compound & symmetry & theory & mean distance d_avg of the 2 nearest atoms from the Na site [Å] \\
\hline
sodium chromium oxide & C2/m, monoclinic & PBEsol & 2.328 \\